Calculated properties

| crystal | space group | case | theory | remark | result |
|---|---|---|---|---|---|
| BaMg2S3 | Immm | - | DFT-r2SCAN | - | hole mass (harmonic mean over directions) 0.541 m_e |
| GaAl<sub>2</sub>As<sub>2</sub>P | I-4m2, #119 | - | DFT-PBEsol | - | hole mass (harmonic mean over directions) 0.228 m_e; shear modulus (Hill average) 42.92 GPa; Young's modulus (Hill average) 108.3 GPa; elastic constant C11 142.1 GPa; elastic constant C12 30.49 GPa |
| Sc<sub>2</sub>InAl<sub>2</sub>N<sub>5</sub> | R3m, #160 | - | DFT-PBEsol | - | hole mass (harmonic mean over directions) 0.623 m_e; shear modulus (Hill average) 141.8 GPa; Young's modulus (Hill average) 350.2 GPa; elastic constant C11 425.4 GPa; elastic constant C12 134.4 GPa |
| Sr<sub>2</sub>YAgSe<sub>4</sub> | P2/m, #10 | - | DFT-r2SCAN | - | hole mass (harmonic mean over directions) 0.536 m_e |
| ScAl<sub>4</sub>P<sub>5</sub> | I-4, #82 | - | r²SCAN+SOC | - | hole mass (harmonic mean over directions) 0.738 m_e |
| Ge2S3Se | Cm | - | optB88-vdW | - | hole mass (harmonic mean over directions) 1.590 m_e |
| Mg<sub>2</sub>HfTiN<sub>4</sub> | P2/m, #10 | - | LDA (VWN) | - | hole mass (harmonic mean over directions) 0.411 m_e |
| barium gallate | P6<sub>3</sub>22, #182 | - | DFT-PBEsol | doubtful | hole mass (harmonic mean over directions) 0.929 m_e |
| Ir4S3OCl4 | P3m1 | - | DFT (LDA) | - | hole mass (harmonic mean over directions) 1.264 m_e |
| Zr<sub>2</sub>Pt<sub>2</sub>GeC | R3m, #160 | - | DFT-r2SCAN | - | hole mass (harmonic mean over directions) 0.240 m_e |
| Sr2ZrTiN4 | P4mm | - | DFT-r2SCAN | - | hole mass (harmonic mean over directions) 0.574 m_e |
| ScAuO2 | P63/mmc | -1% biaxial strain in the (0001) plane | LAK | - | hole mass (harmonic mean over directions) 0.598 m_e |